Computed values

With HSE, we obtain for a substitutional S impurity at the O site (3-fold site) in O₃SnSr (Imma) (16.7% S doping) a calculated widest gap near the Fermi level of 2.177 eV and a calculated gap between filled and empty levels of 2.177 eV. Experimentally, undoped O3SnSr (perovskite, Pnma) has an optical gap of 4.06 eV.